{"compound": "CsCu2IBr2", "space_group": "P21/m", "method": "HSE06", "calculated band gap [eV]": 3.30}
{"compound": "Ag3Cr2F12", "space_group": "P-3", "method": "r2SCAN+U", "largest atomic moment [μB]": 2.42, "magnetisation [T]": 0.30}
{"compound": "BaIn2Se4", "space_group": "P4/nbm", "method": "r2SCAN", "formation energy [eV per atom]": -1.25}
{"compound": "MoRh2B2", "space_group": "Cc", "method": "r2SCAN", "volume [Å³ per atom]": 10.9}
{"compound": "Na(HF)2F·H2O", "space_group": "C2221", "method": "HSE06", "calculated least direct gap [eV]": 8.00}
{"compound": "B2 YMg", "space_group": "Pm-3m", "system": "(110) surface", "method": "r2SCAN", "surface energy [J/m²]": 1.05}
{"compound": "MgCrN2", "space_group": "I-42d", "method": "PBE", "net magnetic moment [μB per atom]": 0.48}
{"compound": "Os2ZrSn", "space_group": "Fm-3m", "method": "r2SCAN", "volume [Å³ per atom]": 17.0}
{"compound": "HfTe5", "space_group": "Cmcm", "method": "r2SCAN+rVV10", "net magnetic moment [μB per atom]": 0.00}
{"compound": "Mg3Au2Ga4", "space_group": "I4/mmm", "method": "PBE", "net magnetic moment [μB per atom]": 0.00}
{"compound": "Rb2PtI6", "space_group": "Fm-3m", "method": "PBE", "density [g/cm³]": 4.86, "energy above competing phases [meV/atom]": -33, "cohesive energy [eV/atom]": 2.45}
{"compound": "VMoF6", "space_group": "R3", "method": "r2SCAN+U", "volume [Å³ per atom]": 13.2}